DFT results

oxygen adatom on oxygen-precovered ruthenium (0001) (10.1 × 10¹⁴ preadsorbed atoms/cm²), cell cross-section 1.59 nm^2
functional: r2SCAN+rVV10//rev-vdW-DF2
remark: the same calculation in rev-vdW-DF2 missed its lab check on clean surfaces; the clean surface's cell may differ in width
adsorption energy relative to that on the clean surface (positive = destabilized): 0.82 eV

atomic H adsorbed on Mo(110) precovered with 24.0 B per nm², 1.75 nm² cell
functional: r2SCAN+rVV10//rev-vdW-DF2
remark: the same calculation in rev-vdW-DF2 missed its lab check on clean surfaces; the search may have missed a lower arrangement of the layer; the clean surface's cell may differ in width
adsorption energy relative to that on the clean surface (positive = destabilized): 0.07 eV

N2H4 adsorbed on a (111) rhodium surface already carrying 1.3 acetylacetonate groups per square nanometer, 1.57 nm² cell, acac: acetylacetonate
functional: rev-vdW-DF2
remark: this method missed its lab check on clean surfaces; the clean surface's cell may differ in width
adsorption energy relative to that on the clean surface (positive = destabilized): -0.23 eV

single H atom bound to the Ir(111) slab already carrying 1.9 C2H5C5H4 fragments per nm², cell cross-section 1.61 nm^2
functional: r2SCAN+rVV10//rev-vdW-DF2
remark: the same calculation in rev-vdW-DF2 missed its lab check on clean surfaces; the clean surface's cell may differ in width
adsorption energy relative to that on the clean surface (positive = destabilized): 0.19 eV